gaseous YH(NMe2)2⁺, doublet, cation of: bis(dimethylamido)hydridoyttrium | ωB97X-D3(BJ) | Y–H distance (center to ligand) 1.958 angstrom | shortest center-to-ligand Y-N distance 2.051 angstrom | maximum centre-to-ligand Y–N distance 2.371 angstrom | minimum H-Y-N angle 104 deg | maximum H-Y-N angle 117 deg | N–Y–N angle 101 deg